Formula & Symmetry & Case & Theory & Work function [eV] \\
\hline
Li₄La₃Pt₄(0 1 1) surface & Immm & - & r²SCAN & 2.7 \\
Ba₃As(0 0 1) surface & C2/m & - & r²SCAN+rVV10 & 3.0 \\
CaHgO2 & Cmcm & (110) surface & r²SCAN & 3.0 \\
half-Heusler MnIrSn(1 1 0) surface & - & - & r²SCAN & 4.4 \\
Ta3Os & Pm-3n & (211) surface & r²SCAN & 4.2 \\
BiIn₂GaO₅(112̄0) surface & P6̄m2 & - & r²SCAN & 3.9 \\
CuIrTe2 & P-3m1 & (01-11) surface & GGA-PBEsol & 4.6 \\
Fe2CoAs2P4 & P-1 & (001) surface, no spin & r²SCAN & 5.1 \\